Computed values

* reduced-density amorphous InGaZnO₄ (ρ = 5.53 g cm⁻³), O atom (bonded to 1 Ga and 3 Zn; 3.34 Å from the defect) at an O vacancy holding one H (charge -1; as H on metal; the missing O was bonded to 3 In and 1 Ga; nearest metals Zn at 1.4 Å, In at 1.8 Å, In at 2.3 Å, Ga at 3.0 Å and Ga at 3.5 Å): LAK on r2SCAN geometries (remark: such values missed their lab check; a learned potential made the glass; metals trap two of the electrons, and in HSE06 such forms are almost never as stable as charge +1; includes a lasting rearrangement of the glass) oxygen-17 quadrupolar coupling C_Q 2.69 MHz